Simulation summary

Q: What does rMS-RPBEl give for hexagonal ordered Cr₂In₀.₅Al₀.₅C (P6̄m2) (remark: doubtful: a missing or small moment may come from starting with too little spin, or none)?
A: The density of states within about 0.4 eV of the Fermi energy is 0.817 states/eV per atom.